First-principles data

When P substituting for Se (PSe) (site 2 of 2) in W2SSe2Te [P3m1, trigonal] (5.56% P) is calculated with r2SCAN+D3(BJ), the net μ_spin per cell is 1.002 μ_B and the highest spin moment of any atom is 0.151 μ_B.
When Si substituting for Al (SiAl) (site 2 of 3) in Al3CrO6 [R3, rhombohedral] (1 in 12) is calculated with DFT (PBE), the net μ_spin per cell is 13 μ_B and the highest spin moment of any atom is 3.040 μ_B.
We ran DFT (PBE) on a neutral C-site vacancy (VC) (site 6 of 8) in TiSiC2 [P3m1, trigonal] (48-atom cell) (remark: doubtful: the moment doesn't fit the electron count, so bands are partly filled on this k-mesh) and found that its net μ_spin per cell is 1.034 μ_B and its highest spin moment of any atom is 0.117 μ_B.
When Y substituting for Zr (YZr) (site 2 of 2) in Zr3HfO8 [Pmm2, orthorhombic] (1 in 6) is calculated with r2SCAN meta-GGA, the net μ_spin per cell is 0.999 μ_B and the highest spin moment of any atom is 0.132 μ_B.
We ran r2SCAN meta-GGA on Cl substituting for O (ClO) (site 2 of 4) in SiGe3O8 [C2, monoclinic] (12.5% Cl) and found that its net μ_spin per cell is 1 μ_B and its highest spin moment of any atom is 0.343 μ_B.
We ran DFT-LDA on Ge substituting for Al (GeAl) in AlN (1 in 18) and found that its net μ_spin per cell is 0.910 μ_B and its highest spin moment of any atom is 0.385 μ_B.
We ran DFT (PBE) on Cd substituting for Al (CdAl) (site 1 of 2) in Al2InScO6 [R3, rhombohedral] (1 in 8) (remark: doubtful) and found that its net μ_spin per cell is 0.998 μ_B.
When a neutral Mg-site vacancy (VMg) in Sn2CdMgO6 [R3, rhombohedral] (40-atom cell) is calculated with DFT (PBEsol), the net μ_spin per cell is 2 μ_B and the highest spin moment of any atom is 0.137 μ_B.
When neutral antisite Ga on the P sublattice (GaP) (next to 1 Al and 3 Ga) in AlGaP2 [R3m, rhombohedral] (28-atom cell) is calculated with DFT (PBE) (remark: doubtful: the moment doesn't fit the electron count, so bands are partly filled on this k-mesh), the net μ_spin per cell is 1.788 μ_B and the highest spin moment of any atom is 0.273 μ_B.
We ran PBE+D3 on Hg substituting for Al (HgAl) in AlBN2 [Pmc21, orthorhombic] (25% Hg) and found that its net μ_spin per cell is 0.996 μ_B and its highest spin moment of any atom is 0.344 μ_B.
We ran r2SCAN meta-GGA on Cl substituting for O (site 2 of 3) in Te2GeO6 [P21/c] (1 in 24) and found that its net μ_spin per cell is 1 μ_B and its highest spin moment of any atom is 0.128 μ_B.
We ran DFT-LDA on a neutral Ta-site vacancy (VTa) in NbTaLi2O6 [R3, rhombohedral] (40-atom cell) and found that its net μ_spin per cell is 5 μ_B and its highest spin moment of any atom is 0.967 μ_B.
When Fe substituting for Ga (FeGa) (site 3 of 4) in AlGa2As3 [P3m1, trigonal] (1 in 12) is calculated with MS2, the net μ_spin per cell is 4.942 μ_B and the highest spin moment of any atom is 3.385 μ_B.
When a neutral Ga-site vacancy (VGa) in CuAu-I GaAlAs2 (32-atom cell) is calculated with DFT (PBE) (remark: doubtful: the moment doesn't fit the electron count, so bands are partly filled on this k-mesh), the net μ_spin per cell is 1.884 μ_B and the highest spin moment of any atom is 0.147 μ_B.
We ran WC on a neutral Ni vacancy (site 2 of 2) in KNiPS4 [P42/mnm] (28-atom cell) (remark: doubtful: the moment doesn't fit the electron count, so bands are partly filled on this k-mesh) and found that its net μ_spin per cell is 1.333 μ_B and its highest spin moment of any atom is 0.320 μ_B.
We ran DFT (PBEsol) on a neutral native Mg interstitial (Mg(i)) in CoMgO2 [Pc, monoclinic] (32-atom cell) and found that its net μ_spin per cell is 0.000 μ_B and its highest spin moment of any atom is 2.175 μ_B.